Formula, Space group, System, lab value, Functional, Remark, Result
tetragonal Ir₆BeZnGa₄, P4mm, -, -, DFT (PBEsol), -, cell volume per atom 13 Å3/atom
HgTa2S4, Pmm2, -, -, r²SCAN+rVV10, -, cell volume per atom 22 Å3/atom
trigonal Mn₂Rh₃Sb, P3̄m1, (101̄3) surface, -, r2SCAN meta-GGA, -, surface formation energy 1.6 J/m2
sulvanite-type copper tantalum telluride, -, -, -, r²SCAN+rVV10, -, mass density 7.12 g/cm3; energy relative to competing phases -70 meV atom⁻¹; E_coh per atom 4.14 eV/atom
ilmenite-type TiSnO3, R-3, -, -, r²SCAN+rVV10, -, energy gain on self-trapping of an excess electron 0.38 eV; energy of the self-trapped electron level below the conduction band edge 1.06 eV
trigonal RhAuGa₃, P3m1, -, -, r2SCAN meta-GGA, -, E_f -0.4 eV/atom
tetragonal BaY₆ThON₇, P4/mmm, (001) surface, -, r²SCAN+rVV10, -, surface formation energy 0.2 J/m2
monoclinic BaSc₈SnSb₂Te₇, P2/m, -, -, r2SCAN meta-GGA, -, E_f -1.3 eV/atom
orthorhombic MgBeTe₂, Pna2₁, -, -, "the study of doping limits (r²SCAN, against HSE06's band edges)", -, "Fermi-level limit for hole doping, measured upward from the top of the valence band -0.29 eV; n-type pinning energy below the CBM 1.05 eV"
trigonal LuTe₂, P3̄m1, -, -, rev-vdW-DF2, -, E_f -0.9 eV/atom
Hf3Re3N, Fd-3m, (100) surface, -, DFT (PBEsol), -, surface formation energy 3.1 J/m2
rhombohedral NiHf(BO₃)₂, R3̄, (101̄7) surface, -, r²SCAN+U, -, surface formation energy 1.1 J/m2
cubic Pb₂CoTaO₆, Fm3̄m, -, -, r2SCAN meta-GGA, -, bulk elastic modulus 195 GPa
orthorhombic Y₃SbO₇, Cmcm, -, -, r2SCAN meta-GGA, -, mass density 5.72 g/cm3; energy relative to competing phases -53 meV atom⁻¹; E_coh per atom 6.41 eV/atom
orthorhombic BaHfTe₃, Cmcm, -, -, r2SCAN meta-GGA, -, net spin moment 0.0 μB/atom
rhombohedral Tl₂Ge₂Te₃, R3̄m, -, -, r2SCAN meta-GGA, -, net spin moment 0.0 μB/atom
NaNbO2, P-6m2, -, -, r2SCAN meta-GGA, -, calculated direct band gap 1.84 eV
NiNb3F18, P-1, -, -, r²SCAN+rVV10, the magnetic order is undecided, largest site-resolved magnetic moment 2.20 Bohr magnetons; spontaneous magnetization 0.12 T; ferromagnetic stabilization energy relative to the lowest competing magnetic order 0.0 meV per magnetic atom
orthorhombic Co₂Pt₃Ga, Cmmm, -, -, r2SCAN meta-GGA, -, mass density 15.45 g/cm3; energy relative to competing phases 35 meV atom⁻¹; E_coh per atom 5.18 eV/atom; DOS at the Fermi level 0.54 per eV per atom
orthorhombic Li₂Ga₂TiGeO₈, P2₁2₁2₁, (010) surface, -, r2SCAN meta-GGA, -, surface formation energy 1.0 J/m2
tetragonal lead titanium oxide, P4mm, -, electronic permittivity 7 (300 K), r2SCAN meta-GGA, -, r2SCAN electronic dielectric constant 5.94
tetragonal Y₃CoRuAu₄Si₆, I4̄m2, -, -, r2SCAN meta-GGA, -, bulk elastic modulus 141 GPa
monoclinic Zr₉C₆As₄, C2/m, (111̄) surface, -, r2SCAN meta-GGA, -, surface formation energy 1.4 J/m2
InRh12Sb10Se13, P1, -, -, r²SCAN+rVV10, -, net spin moment 0.0 μB/atom